First-principles data

[r2SCAN with half a core hole] amorphous indium gallium zinc oxide with an atomic ratio of In:Ga:Zn = 2:1:1, O atom (neighbours In at 2.06 Å (which has 5 O), In at 2.13 Å (6 O), In at 2.15 Å (5 O); 2.97 Å from the defect) at an O vacancy (charge +2; the missing O was bonded to 1 In and 2 Ga; nearest metals In at 2.1 Å, Ga at 2.6 Å, Ga at 2.7 Å, Zn at 3.2 Å and In at 3.3 Å), 1 eV broadening, energy scale calibrated to ZnO's measured peak (remark: not checked against measurements; a learned potential made the glass): X-ray absorption cross-section σ at O K-edge peak 1 of 3 = 0.91 Mb, absolute height of the 2nd of 3 peaks in the oxygen K-edge absorption spectrum = 1.18 Mb, O K-edge XAS peak height (absolute cross section, 3rd of 3 peaks) = 0.47 Mb
[r2SCAN with half a core hole] amorphous InGaZnO4 (cooled at 270 K/ps), O atom (neighbours Zn at 1.84 Å (which has 3 O), In at 2.09 Å (6 O), In at 2.11 Å (6 O); 3.0 Å from the defect) at an O vacancy (charge 0; the missing O was bonded to 1 In, 1 Ga and 2 Zn; nearest metals Ga at 1.7 Å, In at 1.8 Å, Zn at 2.5 Å, Zn at 2.6 Å and Ga at 3.4 Å), 1 eV broadening, energy scale calibrated to ZnO's measured peak (remark: not checked against measurements; a learned potential made the glass): X-ray absorption cross-section σ at O K-edge peak 1 of 3 = 1.03 Mb, absolute height of the 2nd of 3 peaks in the oxygen K-edge absorption spectrum = 0.80 Mb, O K-edge XAS peak height (absolute cross section, 3rd of 3 peaks) = 0.80 Mb
[LAK with a full core hole on r2SCAN geometries] amorphous In-Ga-Zn oxide (In:Ga:Zn = 2:1:2), O atom (neighbours Ga at 1.85 Å (which has 4 O), Ga at 1.93 Å (5 O), In at 2.23 Å (5 O); 2.57 Å from the defect) at an O vacancy (charge 0; the missing O was bonded to 1 In, 1 Ga and 1 Zn; nearest metals Zn at 1.7 Å, In at 1.8 Å, Ga at 2.4 Å, Zn at 2.9 Å and In at 3.2 Å), 1 eV broadening, energy scale calibrated to ZnO's measured peak (remark: not checked against measurements; a learned potential made the glass): X-ray absorption cross-section σ at O K-edge peak 1 of 3 = 1.16 Mb, absolute height of the 2nd of 3 peaks in the oxygen K-edge absorption spectrum = 0.73 Mb, O K-edge XAS peak height (absolute cross section, 3rd of 3 peaks) = 0.49 Mb
[r2SCAN with half a core hole] amorphous indium gallium zinc oxide with an atomic ratio of In:Ga:Zn = 1:1:4, O atom (of a hydroxyl; neighbours Zn at 2.07 Å (which has 4 O), In at 2.22 Å (5 O); H at 0.998 Å; 1.0 Å from the defect) at interstitial H (charge +1; as a hydroxyl; nearest metals Zn at 2.5 Å, In at 2.6 Å, Ga at 2.7 Å, In at 2.8 Å and Zn at 2.9 Å), 1 eV broadening, energy scale calibrated to ZnO's measured peak (remark: not checked against measurements; a learned potential made the glass): X-ray absorption cross-section σ at O K-edge peak 1 of 2 = 0.77 Mb, absolute height of the 2nd of 2 peaks in the oxygen K-edge absorption spectrum = 1.55 Mb
[r2SCAN with half a core hole] amorphous In-Ga-Zn oxide (In:Ga:Zn = 4:2:3), O atom (neighbours Ga at 1.83 Å (which has 4 O), In at 2.11 Å (5 O), In at 2.14 Å (5 O)), defect-free, quenched sample 2, 1 eV broadening, energy scale calibrated to ZnO's measured peak (remark: not checked against measurements; a learned potential made the glass): X-ray absorption cross-section σ at O K-edge peak 1 of 3 = 0.64 Mb, absolute height of the 2nd of 3 peaks in the oxygen K-edge absorption spectrum = 1.00 Mb, O K-edge XAS peak height (absolute cross section, 3rd of 3 peaks) = 1.13 Mb
[LAK with a full core hole on r2SCAN geometries] Ga2O3 (amorphous), O atom (neighbours Ga at 1.78 Å (which has 4 O), Ga at 1.78 Å (4 O); 3.63 Å from the defect) at an O vacancy (charge 0; the missing O was bonded to 3 Ga; nearest metals Ga at 1.3 Å, Ga at 1.7 Å, Ga at 2.4 Å, Ga at 3.3 Å and Ga at 3.7 Å), 1 eV broadening, energy scale calibrated to ZnO's measured peak (remark: not checked against measurements; a learned potential made the glass): X-ray absorption cross-section σ at O K-edge peak 1 of 4 = 0.97 Mb, absolute height of the 2nd of 4 peaks in the oxygen K-edge absorption spectrum = 0.77 Mb, O K-edge XAS peak height (absolute cross section, 3rd of 4 peaks) = 0.64 Mb, photoabsorption cross-section σ at O K-edge peak 4 of 4 = 0.53 Mb
[LAK with a full core hole on r2SCAN geometries] amorphous indium gallium zinc oxide with an atomic ratio of In:Ga:Zn = 5:1:3, O atom (neighbours Zn at 2.11 Å (which has 4 O), In at 2.12 Å (5 O), Zn at 2.20 Å (5 O), In at 2.32 Å (5 O); 2.54 Å from the defect) at an O vacancy (charge +2; the missing O was bonded to 3 In; nearest metals In at 2.3 Å, In at 2.6 Å, In at 2.6 Å, Zn at 2.9 Å and In at 2.9 Å), 1 eV broadening, energy scale calibrated to ZnO's measured peak (remark: not checked against measurements; a learned potential made the glass): X-ray absorption cross-section σ at O K-edge peak 1 of 4 = 0.86 Mb, absolute height of the 2nd of 4 peaks in the oxygen K-edge absorption spectrum = 0.86 Mb, O K-edge XAS peak height (absolute cross section, 3rd of 4 peaks) = 0.47 Mb, photoabsorption cross-section σ at O K-edge peak 4 of 4 = 0.38 Mb
[LAK with a full core hole on r2SCAN geometries] amorphous In-Zn-O with In:Zn = 1:3, O atom (neighbours Zn at 1.97 Å (which has 5 O), Zn at 1.98 Å (4 O), Zn at 2.02 Å (5 O), In at 2.21 Å (6 O)), defect-free, quenched sample 1, 1 eV broadening, energy scale calibrated to ZnO's measured peak (remark: not checked against measurements; a learned potential made the glass): X-ray absorption cross-section σ at O K-edge peak 1 of 5 = 0.94 Mb, absolute height of the 2nd of 5 peaks in the oxygen K-edge absorption spectrum = 0.81 Mb, O K-edge XAS peak height (absolute cross section, 3rd of 5 peaks) = 0.80 Mb, photoabsorption cross-section σ at O K-edge peak 4 of 5 = 0.63 Mb, photoabsorption cross-section σ at O K-edge peak 5 of 5 = 0.39 Mb
[LAK with a full core hole on r2SCAN geometries] amorphous indium gallium zinc oxide with an atomic ratio of In:Ga:Zn = 10:1:1, O atom (neighbours Ga at 1.86 Å (which has 4 O), In at 2.06 Å (5 O), In at 2.17 Å (3 O); 3.22 Å from the defect) at an O vacancy (charge 0; the missing O was bonded to 3 In; nearest metals In at 1.4 Å, In at 2.1 Å, In at 2.2 Å, In at 3.2 Å and In at 3.6 Å), 1 eV broadening, energy scale calibrated to ZnO's measured peak (remark: not checked against measurements; a learned potential made the glass): X-ray absorption cross-section σ at O K-edge peak 1 of 3 = 1.06 Mb, absolute height of the 2nd of 3 peaks in the oxygen K-edge absorption spectrum = 0.64 Mb, O K-edge XAS peak height (absolute cross section, 3rd of 3 peaks) = 0.60 Mb
[r2SCAN with a full core hole] amorphous In-Ga-Zn oxide (In:Ga:Zn = 1:2:1), O atom (neighbours Ga at 1.85 Å (which has 4 O), Ga at 1.89 Å (4 O), Ga at 1.91 Å (5 O)), defect-free, quenched sample 1, 1 eV broadening, energy scale calibrated to ZnO's measured peak (remark: not checked against measurements; a learned potential made the glass): X-ray absorption cross-section σ at O K-edge peak 1 of 2 = 1.05 Mb, absolute height of the 2nd of 2 peaks in the oxygen K-edge absorption spectrum = 1.29 Mb
[r2SCAN with a full core hole] amorphous indium gallium zinc oxide with an atomic ratio of In:Ga:Zn = 5:1:6, O atom (neighbours Zn at 2.12 Å (which has 4 O), In at 2.13 Å (5 O), In at 2.16 Å (5 O), Zn at 2.17 Å (5 O); 2.27 Å from the defect) at an O vacancy (charge +2; the missing O was bonded to 1 In and 3 Zn; nearest metals Zn at 2.0 Å, In at 2.3 Å, Zn at 2.4 Å, Zn at 2.5 Å and In at 3.6 Å), 1 eV broadening, energy scale calibrated to ZnO's measured peak (remark: not checked against measurements; a learned potential made the glass): X-ray absorption cross-section σ at O K-edge peak 1 of 5 = 0.89 Mb, absolute height of the 2nd of 5 peaks in the oxygen K-edge absorption spectrum = 0.79 Mb, O K-edge XAS peak height (absolute cross section, 3rd of 5 peaks) = 0.62 Mb, photoabsorption cross-section σ at O K-edge peak 4 of 5 = 0.40 Mb, photoabsorption cross-section σ at O K-edge peak 5 of 5 = 0.38 Mb
[r2SCAN with a full core hole] amorphous indium gallium zinc oxide with an atomic ratio of In:Ga:Zn = 4:1:1, O atom (neighbours Ga at 1.90 Å (which has 5 O), In at 2.12 Å (6 O), In at 2.22 Å (6 O), Zn at 2.27 Å (5 O)), defect-free, quenched sample 4, rearranged to a lower form, 1 eV broadening, energy scale calibrated to ZnO's measured peak (remark: not checked against measurements; a learned potential made the glass): X-ray absorption cross-section σ at O K-edge peak 1 of 2 = 1.12 Mb, absolute height of the 2nd of 2 peaks in the oxygen K-edge absorption spectrum = 0.95 Mb